{"compound": "tetragonal Au4LaY", "space_group": "P4/mmm, #123", "method": "r2SCAN meta-GGA", "plasma frequency ωp [eV]": 4.73, "vF,rms [×10⁵ m/s]": 6.47, "λ × ρ0 [×10⁻¹⁶ Ω m²]": 14.9, "lowest free-carrier plasma energy [eV]": 4.49, "ħω_p (max) [eV]": 5.17, "resistivity × MFP along the best axis [×10⁻¹⁶ Ω m²]": 13.1}
{"compound": "orthorhombic Ca2CuZn5", "space_group": "Cmcm, #63", "method": "r2SCAN meta-GGA", "plasma frequency ωp [eV]": 4.45, "vF,rms [×10⁵ m/s]": 5.75, "λ × ρ0 [×10⁻¹⁶ Ω m²]": 15.3, "lowest free-carrier plasma energy [eV]": 3.59, "ħω_p (max) [eV]": 4.96, "resistivity × MFP along the best axis [×10⁻¹⁶ Ω m²]": 12.8}
{"compound": "rhombohedral Rh9Si5Y4", "space_group": "R-3m, #166", "method": "r2SCAN meta-GGA", "plasma frequency ωp [eV]": 3.32, "vF,rms [×10⁵ m/s]": 4.08, "λ × ρ0 [×10⁻¹⁶ Ω m²]": 20.5, "lowest free-carrier plasma energy [eV]": 2.27, "ħω_p (max) [eV]": 4.77, "resistivity × MFP along the best axis [×10⁻¹⁶ Ω m²]": 11.8}
{"compound": "Ba5Al5Ge", "space_group": "P-6m2", "method": "r2SCAN meta-GGA", "plasma frequency ωp [eV]": 2.20, "vF,rms [×10⁵ m/s]": 4.69, "λ × ρ0 [×10⁻¹⁶ Ω m²]": 52.8, "lowest free-carrier plasma energy [eV]": 1.93, "ħω_p (max) [eV]": 2.32, "resistivity × MFP along the best axis [×10⁻¹⁶ Ω m²]": 49.0}
{"compound": "tetragonal Ir5NiRu4", "space_group": "P4/mmm, #123", "method": "r2SCAN meta-GGA", "plasma frequency ωp [eV]": 7.38, "vF,rms [×10⁵ m/s]": 5.36, "λ × ρ0 [×10⁻¹⁶ Ω m²]": 5.30, "lowest free-carrier plasma energy [eV]": 5.53, "ħω_p (max) [eV]": 8.15, "resistivity × MFP along the best axis [×10⁻¹⁶ Ω m²]": 4.36}
{"compound": "Y4Ir7Ga6", "space_group": "Im-3m", "method": "r2SCAN meta-GGA", "plasma frequency ωp [eV]": 2.91, "vF,rms [×10⁵ m/s]": 3.42, "λ × ρ0 [×10⁻¹⁶ Ω m²]": 22.5}
{"compound": "rhombohedral Ga12Ni6Sr", "space_group": "R-3m, #166", "method": "r2SCAN meta-GGA", "plasma frequency ωp [eV]": 2.07, "vF,rms [×10⁵ m/s]": 3.22, "λ × ρ0 [×10⁻¹⁶ Ω m²]": 40.6, "lowest free-carrier plasma energy [eV]": 2.02, "ħω_p (max) [eV]": 2.15, "resistivity × MFP along the best axis [×10⁻¹⁶ Ω m²]": 37.9}
{"compound": "Ca2Zn4In3Ga", "space_group": "P-4m2", "method": "r2SCAN meta-GGA", "plasma frequency ωp [eV]": 6.01, "vF,rms [×10⁵ m/s]": 9.18, "λ × ρ0 [×10⁻¹⁶ Ω m²]": 12.9, "lowest free-carrier plasma energy [eV]": 5.35, "ħω_p (max) [eV]": 6.32, "resistivity × MFP along the best axis [×10⁻¹⁶ Ω m²]": 11.8}
{"compound": "tetragonal CIrRh2Y", "space_group": "P4/mmm, #123", "method": "r2SCAN meta-GGA", "plasma frequency ωp [eV]": 1.83, "vF,rms [×10⁵ m/s]": 3.58, "λ × ρ0 [×10⁻¹⁶ Ω m²]": 68.3, "lowest free-carrier plasma energy [eV]": 1.75, "ħω_p (max) [eV]": 1.87, "resistivity × MFP along the best axis [×10⁻¹⁶ Ω m²]": 58.3}
{"compound": "Pt5Cu4Al", "space_group": "P4/mmm", "method": "r2SCAN meta-GGA", "plasma frequency ωp [eV]": 4.43, "vF,rms [×10⁵ m/s]": 4.76, "λ × ρ0 [×10⁻¹⁶ Ω m²]": 14.0, "lowest free-carrier plasma energy [eV]": 4.11, "ħω_p (max) [eV]": 4.58, "resistivity × MFP along the best axis [×10⁻¹⁶ Ω m²]": 12.5}
{"compound": "orthorhombic CuIn2Pd5", "space_group": "Pbam, #55", "method": "r2SCAN meta-GGA", "plasma frequency ωp [eV]": 4.52, "vF,rms [×10⁵ m/s]": 6.44, "λ × ρ0 [×10⁻¹⁶ Ω m²]": 16.4, "lowest free-carrier plasma energy [eV]": 4.14, "ħω_p (max) [eV]": 5.03, "resistivity × MFP along the best axis [×10⁻¹⁶ Ω m²]": 14.3}
{"compound": "tetragonal BiSn3", "space_group": "P4/mmm, #123", "method": "r²SCAN+rVV10", "plasma frequency ωp [eV]": 9.30, "vF,rms [×10⁵ m/s]": 13.6, "λ × ρ0 [×10⁻¹⁶ Ω m²]": 8.08, "lowest free-carrier plasma energy [eV]": 8.72, "ħω_p (max) [eV]": 9.57, "resistivity × MFP along the best axis [×10⁻¹⁶ Ω m²]": 7.66}
{"compound": "triclinic In3Mn5O12", "space_group": "P1, #1", "method": "r²SCAN+U", "plasma frequency ωp [eV]": 1.69, "vF,rms [×10⁵ m/s]": 2.87, "λ × ρ0 [×10⁻¹⁶ Ω m²]": 53.3, "lowest free-carrier plasma energy [eV]": 0.65, "ħω_p (max) [eV]": 2.30, "resistivity × MFP along the best axis [×10⁻¹⁶ Ω m²]": 28.7}
{"compound": "tetragonal CaGa3GeNi", "space_group": "I4mm, #107", "method": "r2SCAN meta-GGA", "plasma frequency ωp [eV]": 4.34, "vF,rms [×10⁵ m/s]": 6.50, "λ × ρ0 [×10⁻¹⁶ Ω m²]": 18.0, "lowest free-carrier plasma energy [eV]": 3.17, "ħω_p (max) [eV]": 4.82, "resistivity × MFP along the best axis [×10⁻¹⁶ Ω m²]": 14.8}
{"compound": "tetragonal AuCo2Ti3", "space_group": "P4/mmm, #123", "method": "r2SCAN meta-GGA", "plasma frequency ωp [eV]": 4.11, "vF,rms [×10⁵ m/s]": 3.61, "λ × ρ0 [×10⁻¹⁶ Ω m²]": 11.4, "lowest free-carrier plasma energy [eV]": 3.36, "ħω_p (max) [eV]": 4.44, "resistivity × MFP along the best axis [×10⁻¹⁶ Ω m²]": 9.76}
{"compound": "orthorhombic CaGaNi2Sc", "space_group": "Imm2, #44", "method": "r2SCAN meta-GGA", "plasma frequency ωp [eV]": 4.08, "vF,rms [×10⁵ m/s]": 3.89, "λ × ρ0 [×10⁻¹⁶ Ω m²]": 13.0, "lowest free-carrier plasma energy [eV]": 2.65, "ħω_p (max) [eV]": 5.65, "resistivity × MFP along the best axis [×10⁻¹⁶ Ω m²]": 7.93}
{"compound": "tetragonal Co3Pt12Zn", "space_group": "P4/mmm, #123", "method": "r2SCAN meta-GGA", "plasma frequency ωp [eV]": 5.17, "vF,rms [×10⁵ m/s]": 4.27, "λ × ρ0 [×10⁻¹⁶ Ω m²]": 8.69, "lowest free-carrier plasma energy [eV]": 4.93, "ħω_p (max) [eV]": 5.28, "resistivity × MFP along the best axis [×10⁻¹⁶ Ω m²]": 8.42}
{"compound": "orthorhombic MnNiP", "space_group": "Pnma, #62", "method": "r2SCAN meta-GGA", "plasma frequency ωp [eV]": 3.07, "vF,rms [×10⁵ m/s]": 3.25, "λ × ρ0 [×10⁻¹⁶ Ω m²]": 17.7, "lowest free-carrier plasma energy [eV]": 2.36, "ħω_p (max) [eV]": 3.76, "resistivity × MFP along the best axis [×10⁻¹⁶ Ω m²]": 11.8}
{"compound": "tetragonal GaIn2Zn", "space_group": "P4/mmm, #123", "method": "r2SCAN meta-GGA", "plasma frequency ωp [eV]": 10.08, "vF,rms [×10⁵ m/s]": 14.6, "λ × ρ0 [×10⁻¹⁶ Ω m²]": 7.37, "lowest free-carrier plasma energy [eV]": 9.67, "ħω_p (max) [eV]": 10.28, "resistivity × MFP along the best axis [×10⁻¹⁶ Ω m²]": 7.24}
{"compound": "rhombohedral CuPd2Pt2", "space_group": "R-3m, #166", "method": "r2SCAN meta-GGA", "plasma frequency ωp [eV]": 4.30, "vF,rms [×10⁵ m/s]": 2.92, "λ × ρ0 [×10⁻¹⁶ Ω m²]": 9.00, "lowest free-carrier plasma energy [eV]": 4.05, "ħω_p (max) [eV]": 4.76, "resistivity × MFP along the best axis [×10⁻¹⁶ Ω m²]": 8.01}
{"compound": "tetragonal Ga6ScZr", "space_group": "P4/mmm, #123", "method": "r2SCAN meta-GGA", "plasma frequency ωp [eV]": 5.75, "vF,rms [×10⁵ m/s]": 8.52, "λ × ρ0 [×10⁻¹⁶ Ω m²]": 13.6, "lowest free-carrier plasma energy [eV]": 5.59, "ħω_p (max) [eV]": 6.06, "resistivity × MFP along the best axis [×10⁻¹⁶ Ω m²]": 12.2}
{"compound": "ErMn6Ge6", "space_group": "P6/mmm", "method": "r2SCAN meta-GGA", "plasma frequency ωp [eV]": 2.05, "vF,rms [×10⁵ m/s]": 3.23, "λ × ρ0 [×10⁻¹⁶ Ω m²]": 39.3, "lowest free-carrier plasma energy [eV]": 1.24, "ħω_p (max) [eV]": 2.36, "resistivity × MFP along the best axis [×10⁻¹⁶ Ω m²]": 30.5}
{"compound": "orthorhombic Cr4Si5Ta2", "space_group": "Ibam, #72", "method": "r2SCAN meta-GGA", "plasma frequency ωp [eV]": 1.67, "vF,rms [×10⁵ m/s]": 1.64, "λ × ρ0 [×10⁻¹⁶ Ω m²]": 31.2, "lowest free-carrier plasma energy [eV]": 1.22, "ħω_p (max) [eV]": 2.13, "resistivity × MFP along the best axis [×10⁻¹⁶ Ω m²]": 20.5}
{"compound": "monoclinic Ba8PdPt4", "space_group": "Cm, #8", "method": "r2SCAN meta-GGA", "plasma frequency ωp [eV]": 1.84, "vF,rms [×10⁵ m/s]": 3.07, "λ × ρ0 [×10⁻¹⁶ Ω m²]": 48.0, "lowest free-carrier plasma energy [eV]": 1.52, "ħω_p (max) [eV]": 2.32, "resistivity × MFP along the best axis [×10⁻¹⁶ Ω m²]": 31.2}